{"compound": "GaHgSeTe", "space_group": "P-6m2, no. 187", "system": "cell parameters taken from InGaSeTe", "method": "PBE+D3(BJ)", "density of states within about 0.2 eV of the Fermi level [states/eV per atom]": 0.533}
{"compound": "GeTi", "space_group": "P63/mmc, no. 194", "system": "starting from the NiAs-type structure", "method": "WC", "remark": "doubtful", "density of states within about 0.2 eV of the Fermi level [states/eV per atom]": 0.464}
{"compound": "HfWNi2", "space_group": "Pmmm", "method": "PBEsol", "density of states within about 0.2 eV of the Fermi level [states/eV per atom]": 0.959, "mean Fermi velocity [10⁵ m/s]": 3.644}
{"compound": "NbWS4", "space_group": "Cm", "method": "r²SCAN", "density of states within about 0.2 eV of the Fermi level [states/eV per atom]": 0.406}
{"compound": "Ag3Co2Ru", "space_group": "P2/m, no. 10", "method": "LDA", "density of states within about 0.2 eV of the Fermi level [states/eV per atom]": 1.132, "spin polarisation near the Fermi level [%]": -51.96, "largest spin moment on one atom [μB]": 1.510}
{"compound": "BaSnN3", "space_group": "Pm-3m", "system": "at 3 GPa", "method": "r²SCAN", "density of states within about 0.2 eV of the Fermi level [states/eV per atom]": 1.081}
{"compound": "CeHf", "space_group": "R-3m, no. 166", "method": "PBEsol", "density of states within about 0.2 eV of the Fermi level [states/eV per atom]": 2.365, "mean Fermi velocity [10⁵ m/s]": 2.729}
{"compound": "AgAl", "space_group": "Cmmm", "system": "at 10 GPa", "method": "PBE", "density of states within about 0.2 eV of the Fermi level [states/eV per atom]": 0.257, "mean Fermi velocity [10⁵ m/s]": 10.38}
{"compound": "Ge2O5V2", "space_group": "P-3m1, no. 164", "method": "vdW-DF", "density of states within about 0.2 eV of the Fermi level [states/eV per atom]": 0.603, "spin polarisation near the Fermi level [%]": 70.95, "largest spin moment on one atom [μB]": 1.165}
{"compound": "AuInP2", "space_group": "R3m, no. 160", "method": "revPBE", "density of states within about 0.2 eV of the Fermi level [states/eV per atom]": 0.545, "mean Fermi velocity [10⁵ m/s]": 6.180}
{"compound": "gold", "space_group": "Fm-3m, no. 225", "system": "pressure: 4 GPa", "method": "LDA+SOC", "density of states within about 0.2 eV of the Fermi level [states/eV per atom]": 0.294, "mean Fermi velocity [10⁵ m/s]": 12.98}
{"compound": "AlGeHPb", "space_group": "P3m1, no. 156", "method": "PBE", "density of states within about 0.2 eV of the Fermi level [states/eV per atom]": 0.127}
{"compound": "BiFe2O6Sc", "space_group": "R3, no. 146", "system": "(0001) in-plane biaxial strain of -4.5%", "method": "LDA", "remark": "doubtful: the run may have ended in a false, metastable or unconverged electronic or spin state", "density of states within about 0.2 eV of the Fermi level [states/eV per atom]": 0.590, "spin polarisation near the Fermi level [%]": -54.01, "largest spin moment on one atom [μB]": 3.121, "energy relative to the unstrained cell [meV/atom]": 44.82, "mean in-plane stress, positive in tension [GPa]": -15.15}
{"compound": "SSe3TaW", "space_group": "P3m1, no. 156", "method": "PBE+D3(BJ)", "density of states within about 0.2 eV of the Fermi level [states/eV per atom]": 0.444}
{"compound": "Br2LaZr", "space_group": "R3m, no. 160", "method": "SCAN", "remark": "doubtful: the average over energy may be far from the value at the Fermi level itself, and can even change the other way", "density of states within about 0.2 eV of the Fermi level [states/eV per atom]": 1.032}
{"compound": "yttrium monohydride", "system": "atomically thin sheet", "method": "LDA", "density of states within about 0.2 eV of the Fermi level [states/eV per atom]": 0.815}
{"compound": "Au3Pd3Sn2", "space_group": "R3m, no. 160", "system": "cell parameters taken from Pd3Cu3Sn2", "method": "PBE", "density of states within about 0.2 eV of the Fermi level [states/eV per atom]": 0.352}
{"compound": "LiPt7", "space_group": "Fm-3m, no. 225", "method": "AM05", "density of states within about 0.2 eV of the Fermi level [states/eV per atom]": 1.053}
{"compound": "CuSe", "space_group": "P4/nmm", "method": "r²SCAN", "density of states within about 0.2 eV of the Fermi level [states/eV per atom]": 0.661, "mean Fermi velocity [10⁵ m/s]": 4.855}
{"compound": "Sn8SiC", "space_group": "Imm2", "method": "LDA", "density of states within about 0.2 eV of the Fermi level [states/eV per atom]": 0.202, "shear modulus (Hill average) [GPa]": 29.05, "Young's modulus (Hill average) [GPa]": 74.60, "Poisson's ratio (Hill average)": 0.284, "Vickers hardness (empirical estimate) [GPa]": 4.386, "longitudinal speed of sound in a polycrystal [km/s]": 4.011}
{"compound": "Cu7In3", "space_group": "C2", "system": "on the lattice of Ag7In3", "method": "PBE", "density of states within about 0.2 eV of the Fermi level [states/eV per atom]": 0.344}
{"compound": "LiZn3", "space_group": "P63/mmc, no. 194", "method": "revPBE", "density of states within about 0.2 eV of the Fermi level [states/eV per atom]": 0.240}
{"compound": "C2HfNb", "space_group": "P4/mmm, no. 123", "method": "r²SCAN", "density of states within about 0.2 eV of the Fermi level [states/eV per atom]": 0.282, "mean Fermi velocity [10⁵ m/s]": 7.451, "shear modulus (Hill average) [GPa]": 212.4, "Young's modulus (Hill average) [GPa]": 507.9, "elastic constant C11 [GPa]": 546.5, "elastic constant C12 [GPa]": 163.9}
{"compound": "Ni2PtRuSi4", "space_group": "Pm, no. 6", "method": "r²SCAN", "density of states within about 0.2 eV of the Fermi level [states/eV per atom]": 0.310}